monoclinic Al2Ti5 (C2/m) / HISS / average volume per atom 16.4 A^3/atom
hexagonal GaInSSe (P63mc) / rVV10 / average volume per atom 26.5 A^3/atom
cubic CdH6IrNa (F-43m), pressure: 2.5 GPa / LDA / average volume per atom 8.5 A^3/atom
BaSr3AsGe3 (Pmm2) / PET-MAD-S 1.6 (machine-learned potential) / average volume per atom 29.8 A^3/atom